{"formula": "H-terminated Si(001)-(2×1)", "case": "reaction H* + H* → H2(g) (recombinative desorption) at facing atoms of two dimer rows (Si-H and Ge-H), 2.36 nm² surface cell", "xc": "transition-state theory on HSE06-D3(BJ)//r²SCAN+rVV10 with a CCSD(T) cluster correction", "remark": "r2SCAN+rVV10 missed its lab check on barriers; the path was followed in a higher electronic state", "log10 of the rate constant of crossing the barrier in s⁻¹ (400 °C)": -6.1, "log10 of the rate constant of crossing the barrier in s⁻¹ (600 °C)": -1.6, "log10 of the rate constant of crossing the barrier in s⁻¹ (800 °C)": 1.2, "log10 of the rate constant of crossing the barrier in s⁻¹ (1000 °C)": 3.1}